{"formula": "PbNi3Hf4O12", "sg": "Pm", "xc": "PBE+U", "net magnetization [μ_B/atom]": 0.10}